r²SCAN gives PbO in P213 a magnetic moment per atom of 0.00 Bohr magnetons per atom.
r²SCAN+rVV10 predicts that orthorhombic Pb$_{2}$SnO$_{4}$ in No. 55 has a magnetic moment per atom of 0.00 Bohr magnetons per atom.